DFT-PBEsol predicts that VNb11 (Cmmm, #65) has a lowest optical phonon at the zone centre (negative if imaginary) of 105.9 cm⁻¹.

PET-MAD-S 1.6 (machine-learned potential) predicts that ordered RaSrSi0.5Ge0.5 (P-4m2, #115) has a lowest optical phonon at the zone centre (negative if imaginary) of 44.39 cm⁻¹.

MACE-MPA-0 (machine-learned potential) predicts that Fe6Co (R-3m) has a lowest optical phonon at the zone centre (negative if imaginary) of 176.3 cm⁻¹.

PET-OMat-S (machine-learned potential) predicts that Zr2Si5C7 (R3m, #160) has a lowest optical phonon at the zone centre (negative if imaginary) of -39.37 cm⁻¹.

HSEsol gives Al3Zn3Ag2 (R32, #155) a lowest optical phonon at the zone centre (negative if imaginary) of 63.03 cm⁻¹.

HSE06+D3(BJ) gives C4H10N2O4 (P2_12_12_1, #19) (4 GPa) a lowest optical phonon at the zone centre (negative if imaginary) of 53.33 cm⁻¹.

PET-MAD-S 1.6 (machine-learned potential) predicts that CdSnBi2 (Fm-3m) has a lowest optical phonon at the zone centre (negative if imaginary) of 50.70 cm⁻¹.

PET-MAD-S 1.6 (machine-learned potential) predicts that ordered PbSnSe0.5S1.5 (I4/mmm, #139) has a lowest optical phonon at the zone centre (negative if imaginary) of -135.9 cm⁻¹.

PET-OMat-S (machine-learned potential) predicts that Ru3Nb3Ge2Si (P31m, #157) has a lowest optical phonon at the zone centre (negative if imaginary) of 29.00 cm⁻¹.

DFT-PBEsol gives In3Sr (Pm-3m, #221) a lowest optical phonon at the zone centre (negative if imaginary) of 60.81 cm⁻¹.

DFT-PBEsol gives Al6Ni5 (Immm, #71) a lowest optical phonon at the zone centre (negative if imaginary) of 139.0 cm⁻¹.

PET-MAD-S 1.6 (machine-learned potential) gives ScSeF (P6_3mc, #186) a lowest optical phonon at the zone centre (negative if imaginary) of 76.57 cm⁻¹.

DFT-r2SCAN predicts that InFe2Hf (P4/mmm, #123) (remark: doubtful) has a lowest optical phonon at the zone centre (negative if imaginary) of 97.46 cm⁻¹.

PET-MAD-S 1.6 (machine-learned potential) predicts that Hf3As4 (C2/m) has a lowest optical phonon at the zone centre (negative if imaginary) of 87.46 cm⁻¹.

DFT-PBEsol predicts that Pb5Au2 (R-3m, #166) has a lowest optical phonon at the zone centre (negative if imaginary) of 29.04 cm⁻¹.

DFT-r2SCAN predicts that MnFe8Pt3Pd4 (P4mm) has a lowest optical phonon at the zone centre (negative if imaginary) of 31.05 cm⁻¹.